tetragonal (P42/nmc) Hf0.5Zr0.5O2 with Ba on 3.12% of the cation sites and compensating vacancies on 1.56% of the O sites (clamped to the polar phase's (111) plane at +3% biaxial strain, in its own lowest orientation, one quasi-random Zr16Hf15BaO63 cell) was studied in DFT-LDA (remark: the same calculation in r2SCAN+rVV10 missed its lab check; the tetragonal cell is distorted, and is tetragonal only on average), where its mean strain-clamped static permittivity, electronic plus ionic equals 28.0, its static permittivity normal to the film at fixed strain, with its fourfold axis at about 55° to the film's normal equals 24.5, its minimum principal static dielectric constant (clamped, constant strain) equals 23.4, its middle principal static relative permittivity at fixed strain equals 28.5 and its maximum principal value of the clamped static dielectric tensor (constant strain) equals 31.9.